Calculated properties

Crystal, Symmetry, System, Functional, Remark, Formation energy E_f [eV]
Al5RhTi, No. 123, "neutral Ti vacancy defect (VTi), 28-site supercell, all Δμ = 0 relative to the elemental phases", PET-OMat-S (machine-learned potential), -, 1.2
GaBa6Sb2, No. 157, "neutral B interstitial (B_i), 27-site supercell, all Δμ = 0 relative to the elemental phases", SevenNet-0 (machine-learned potential), -, 1.1
Y3Zn2Al7, R-3m, "neutral Al-on-Zn antisite, 48-atom cell, from the pure elements", LDA, doubtful: it includes the strain energy of another functional's geometry, 0.3
LaRh6Ge4, P-6m2, "neutral N interstitial, 33-atom cell, from the pure elements", rev-vdW-DF2, doubtful: it includes the strain energy of another functional's geometry, 2.1